{"compound": "MgPbS2", "space_group": "P4/mmm, tetragonal", "method": "PW91", "remark": "doubtful: it includes the strain energy of another functional's geometry", "mixing energy relative to PbS and MgS in the Fm-3m structure [meV atom⁻¹]": 179.5}